First-principles data

* reaction Ti(N(CH3)2)2Cl2* → Ti(N(CH3)2)2Cl* + Cl* on Al-terminated Al3Ti(110): RPBE//rev-vdW-DF2 (remark: this method puts whole depositions too far uphill) reaction energy for separately adsorbed reactants and products -0.15 eV
* cyclo[CCCH₂CH₂CCHCH₂CH]* → cyclo[CCCH₂CH₂CCCH₂CH]* + H* on Ir(111): RPBE//rev-vdW-DF2 (remark: not checked against measurements) reaction energy for separately adsorbed reactants and products -0.04 eV
* (001)-oriented tetragonal SrTiO₃ with a clean SrO-terminated surface, etch step *Sr + *OH + HBr(g) → *Sr-Br + H2O(g) (HBr turning OH into H2O, with its Br going to Sr; once the site has reacted with 1 HBr), surface area of 1.21 nm² per cell: ωB97M-V//r²SCAN+rVV10 (remark: not checked against measurements; other bonds change too) ΔE (separated reactants → separated products, best site) -1.11 eV
* the reaction AlH(CH3)Br* → Al(CH3)Br* + H* on Al-terminated Al3Ta(110): r²SCAN+rVV10//rev-vdW-DF2 (remark: this method puts whole depositions too far uphill) reaction energy for separately adsorbed reactants and products 0.70 eV
* CCHCH₂CCCH₂CH₂CO* dissociation to CCHCHCCCH₂CH₂CO* + H* at the (0001) surface of ruthenium: RPBE//rev-vdW-DF2 (remark: not checked against measurements) reaction energy for separately adsorbed reactants and products -0.09 eV
* CO₂* → CO* + O* on the Si-terminated CoSi₂(111) surface: r²SCAN+rVV10//rev-vdW-DF2 (remark: not checked against measurements) reaction energy for separately adsorbed reactants and products -0.22 eV
* BPSG with an atomic ratio B:P:Si = 3:2:14 (modeled as Si₂₈B₆P₄O₇₅), reaction P=O + H2O → P(OH)-OH of one molecule with one P=O bond, arithmetic mean across 3 typical bonds: r²SCAN on r²SCAN+rVV10 geometries (remark: the same calculation in r2SCAN+rVV10 missed its lab check on reaction energies; the glass is a bond-switching model) reaction energy ΔE referenced to the isolated molecule and the bare glass, negative if favorable 0.13 eV
* Si(110) slab with one H adsorbed on each Si atom of the top layer, reaction Si-H* + PH2(tBu) → Si-PH2* + isobutane (PH2(tBu) = (tert-butyl)phosphine), A = 1.25 nm² per cell: optB88-vdW//r²SCAN+rVV10 (remark: not checked against measurements) reaction energy to the fully separated products, referenced to the separated reactants -0.65 eV
* H–N bond scission of NH* to H* + N* over Rh(211): optB88-vdW//rev-vdW-DF2 (remark: not checked against measurements) reaction energy for separately adsorbed reactants and products -0.10 eV
* CH₃C(C)O* dissociation to CH₂C(C)O* + H* at the (110) surface of molybdenum: rev-vdW-DF2 (remark: not checked against measurements) reaction energy for separately adsorbed reactants and products -0.24 eV
* (110) surface of niobium carrying 3.3 Cl per nm² on the terrace, etch step *NbCl4 + *Cl → NbCl5(g) (the Nb is an adatom, and takes Cl from the terrace), surface area of 1.23 nm² per cell: RPBE//r²SCAN+rVV10 (remark: not checked against measurements; its electronic state is in doubt) reaction energy to the adsorbed product in its lowest form found 0.71 eV, E_des (from the most stable adsorbed form found) 3.25 eV
* the reaction COOH* → CO* + OH* on Pt(111): RPBE//rev-vdW-DF2 (remark: not checked against measurements) reaction energy for separately adsorbed reactants and products 0.21 eV
* otherwise hydrogen-covered (0001̄) face of 4H-SiC with bilayer steps, reaction SiH3Cl(g) → SiH3* + Cl* (dissociative adsorption) at two neighbouring atoms of a step's edge (bare Si and bare Si), A = 2.62 nm² per surface cell: HSE06-D3(BJ)//r²SCAN+rVV10 (remark: not checked against measurements; a structure isn't fully relaxed; its electronic state is in doubt) overall reaction energy, from the separated reactants to the product -3.50 eV
* the reaction SiClI2* → SiI2* + Cl* on Si-terminated hexagonal MoSi2(10-11): RPBE//rev-vdW-DF2 (remark: not checked against measurements; the surface itself rearranges) reaction energy for separately adsorbed reactants and products -0.62 eV
* (111) surface of silver carrying 3.5 F per nm² on the terrace, etch step *AgF + *F → AgF2(g) (the Ag is an adatom, and takes F from the terrace), surface area of 1.15 nm² per cell: RPBE//r²SCAN+rVV10 (remark: not checked against measurements; the open-shell product is less sure) energy change of reaction through to fully separated products 2.03 eV, product desorption energy 2.24 eV, E_des (from the most stable adsorbed form found) 2.30 eV
* CH₃NH₂_ad → CH₂NH₂_ad + H_ad on IrSi (011) (Si-terminated, axes b < a < c): RPBE//rev-vdW-DF2 (remark: not checked against measurements) reaction energy for separately adsorbed reactants and products 0.63 eV
* CH₃NH* → CH₃* + NH* step on the Al-terminated (110) facet of γ-TiAl: r²SCAN+rVV10//rev-vdW-DF2 (remark: not checked against measurements; the slab's lower magnetic state isn't used) reaction energy for separately adsorbed reactants and products -0.45 eV
* the reaction SiH4* → SiH3* + H* on Co/Si-terminated CoSi(100) precovered with 8.5 Cl per nm², 1.17 nm² cell: rev-vdW-DF2 (remark: not checked against measurements; the surface itself rearranges) reaction energy for separately adsorbed reactants and products 0.15 eV
* dimerized Si₀.₅Ge₀.₅(100)-(2×1) with all dimer atoms singly capped by hydrogen, etch step (*Si)Ge(OH)3 + H2O(g) → *SiH + Ge(OH)4(g) (H2O breaking the last Ge-Si back bond; once the site has reacted with 2 H2O), Ge site with initial Ge-O bond lengths of 1.78, 1.79 and 1.80 Å and Ge-Si of 2.39 Å, cleavage of the 2.39 Å bond, 1.22 nm² surface cell: r²SCAN+rVV10 (remark: not checked against measurements; may include the relief of strain in an etched pit; one random arrangement of the alloy) E_rxn (non-interacting products minus non-interacting reactants) 0.14 eV, reaction energy from separated reactants to adsorbed products -0.32 eV, desorption energy of the gas-phase product 0.46 eV
* dissociation of adsorbed SiH₂I into adsorbed SiH₂ and I on Ni/Si-terminated NiSi(010) (b < a < c setting): rev-vdW-DF2 (remark: not checked against measurements) reaction energy for separately adsorbed reactants and products -0.87 eV
* bare W(110) surface, reaction Hf(NEtMe)4 → C12H31HfN4* + H* (by C-H scission; Hf(NEtMe)4 = tetrakis(ethylmethylamido)hafnium) at a full inhibitor layer of acetylacetone (enol) (bound by Hacac → C5H7O2* + ½ H2; 2.7 per nm²), A = 1.48 nm² per cell: r²SCAN+rVV10 (remark: not checked against measurements; a product has no bond to the surface, and might desorb) final-state energy with products adsorbed, relative to reactants at infinite separation -0.13 eV
* amorphous MoO3 with 4.1 OH per nm² (a model of molybdenum's native oxide), reaction Ru(tmm)(CO)3 → Ru(tmm)(CO)2* + CO (Ru(tmm)(CO)3 = tricarbonyl(trimethylenemethane)ruthenium) at a full inhibitor layer of 3-hexyne (bound by hexyne + H* → C6H11*; 2.7 per nm²), less one molecule per cell,, 1.46 nm² cell: rev-vdW-DF2//r²SCAN+rVV10 (remark: not checked against measurements; one patch of a glass that a learned potential made) final-state energy with products adsorbed, relative to reactants at infinite separation 1.15 eV, reaction energy to the fully separated products, referenced to the separated reactants 1.01 eV
* reaction Ni(CH2CHCH2)(Cp)* → Ni(Cp)* + CH2CHCH2* on Ni(111): rev-vdW-DF2 (remark: this method puts whole depositions too far uphill) reaction energy for separately adsorbed reactants and products -1.52 eV
* reaction AlI* → Al* + I* on the Al/Co-terminated CoAl(110) surface: optB88-vdW//rev-vdW-DF2 (remark: this method puts whole depositions too far uphill) reaction energy for separately adsorbed reactants and products -0.06 eV
* amorphous hydrogenated silicon carbonitride (a-SiCN:H) containing 39 at.% hydrogen (Si₃₆N₂₂C₂₈H₅₄ model), reaction Si-CH3 + HCl → Si-Cl + CH4 of one molecule with one Si-CH3 bond, lowest located in a site search for this bond type: r²SCAN on r²SCAN+rVV10 geometries (remark: the same calculation in r2SCAN+rVV10 missed its lab check on reaction energies; the glass is a bond-switching model) reaction energy E_rxn (w.r.t. the isolated molecule and bare glass, by-product outgassed, negative if downhill) -1.35 eV
* the reaction C2H2* → 2 CH* on N/Ti-terminated TiN(100): optB88-vdW//rev-vdW-DF2 (remark: not checked against measurements) reaction energy for separately adsorbed reactants and products 1.06 eV
* the reaction Hf(N(CH3)2)(NH)* → Hf(HN(CH3)2)N* on Hf/N-terminated HfN(100): optB88-vdW//rev-vdW-DF2 (remark: this method puts whole depositions too far uphill; the program warned about an electronic state) reaction energy for separately adsorbed reactants and products 1.53 eV
* CH₃NH₂* → CH₃NH* + H* on Ru/Si-terminated RuSi(110) with the CsCl structure: optB88-vdW//rev-vdW-DF2 (remark: not checked against measurements) reaction energy for separately adsorbed reactants and products 0.42 eV
* amorphous HfO₂ with 6.7 OH/nm², reaction [C4H9S]* + Hf(OtBu)4 → OtBu* + [C4H9S]Hf(OtBu)3 (Hf(OtBu)4 = tetrakis(tert-butoxo)hafnium) at a full inhibitor layer of butanethiol (bound by BuSH + OH* → C4H9S* + H2O; 3.3 per nm²), less one molecule per cell,, A = 1.19 nm² per cell: ωB97M-V//r²SCAN+rVV10 (remark: not checked against measurements; one patch of a glass that a learned potential made) reaction energy to the fully separated products, referenced to the separated reactants 1.34 eV
* loss of one H atom from adsorbed PH₃ to the Al/Ir-terminated IrAl(110) surface, leaving PH₂* and H*: r²SCAN+rVV10//rev-vdW-DF2 (remark: not checked against measurements) reaction energy for separately adsorbed reactants and products -0.93 eV
* a-Si₃N₄ with an areal density of 4.3 per nm² for NH₂ and 4.3 per nm² for NH, reaction N-H* + SiHCl3 → N-SiHCl2* + HCl, A = 1.16 nm² per cell: HSE06-D3(BJ)//r²SCAN+rVV10 (remark: not checked against measurements; its edge-sharing tetrahedra may be unusually reactive; one patch of a glass that a learned potential made; the adsorbed by-product has given its proton to another atom; the slab has a lower form) final-state energy with products adsorbed, relative to reactants at infinite separation -1.18 eV, desorption energy of the gaseous by-product 0.90 eV
* decomposition of adsorbed Al(CH₃CH(CH₂)CH₃)3I to adsorbed Al(CH₃CH(CH₂)CH₃)3 and an adsorbed I atom on the Al-terminated (001) surface of θ-CuAl₂: r²SCAN+rVV10//rev-vdW-DF2 (remark: this method puts whole depositions too far uphill) reaction energy for separately adsorbed reactants and products -0.26 eV